Computed values

hexagonal Sc2Ti3B2C4 (P63/mmc)
functional: r2SCAN
heat of formation: -0.85 eV/atom

Ba3Pt7Ag8 (P-62m), (30-32) surface
functional: r2SCAN
specific surface energy: 1.18 J m-2